Calculated properties

[rev-vdW-DF2] ScZrGa₄ (No. 44): calculated VBM–CBM gap = 0.0 eV